Computed values

r2SCAN+rVV10 gives tetrakis(dimethylamido)hafnium adsorbed on a full inhibitor layer of aniline (bound by aniline → C6H6N* + ½ H2; 1.9 per nm²), less one molecule per cell, on bare Ru(0001) slab (1.57 nm² supercell) a closest Hf···Ru contact, Hf of the molecule to Ru of the surface of 2.86 Å, a height of the precursor's Hf relative to the undisturbed layer's topmost non-H atom of 0.3 Å and a net Bader charge of the adsorbed molecule of 0.05 e.